Computed values

Within r2SCAN meta-GGA, In3As2Sb (space group P-3m1, trigonal) is found to have a DOS within ~0.4 eV of EF of 0.453 states/eV per atom.
As substituting for Sb in In3AlP2Sb2 (space group Cmm2) (1 in 8) was studied in DD-r²SCANH, where its calculated largest energy gap near the Fermi level equals 0.848 eV and its calculated ε(lowest unoccupied) − ε(highest occupied) equals 0.848 eV.
Within AM05, a Se substitutional on Br (next to 2 Tl) in Cs2Tl3Br5 (space group C2/m, monoclinic) (1/15 substitution) is found to have a net spin magnetic moment per cell of 0.999 Bohr magnetons and a maximum local spin moment of 0.290 Bohr magnetons.
Within DFT-LDA, the MnAu3(100) surface (space group I4/mmm, tetragonal) (slab thickness = 4.0 Å) is found to have a magnetization M of 1.1 μB per atom.
Within r2SCAN meta-GGA, a Pd substitutional on Si in full-Heusler Co2FeSi (1/8 substitution) is found to have a lattice constant a of 5.605 Å, a doped-site bond distance d_avg, averaged over the 8 nearest neighbours of 2.530 Å and a volumetric strain based on volume per atom of 0.389 %.
CsAgTeCl6 (space group P312, trigonal) was studied in r2SCAN meta-GGA, where its calculated band gap Eg equals 2.7 eV.
Within r2SCAN meta-GGA, a neutral O vacancy (site 1 of 3) in MgO (space group Ibam) (48-atom cell) is found to have an average outward movement of the atoms coordinating the defect site of 0.019 Å and a maximum host-atom displacement of 0.043 Å.
Within HSE06 hybrid DFT, the MgSbSe2I(010) surface (space group C2/m, monoclinic) (slab thickness = 4.0 Å) is found to have a mean nearest-neighbour distance of 2.612 Å, a geometric slab thickness excluding atomic radii of 3.251 Å and a shortest interatomic distance of 2.541 Å.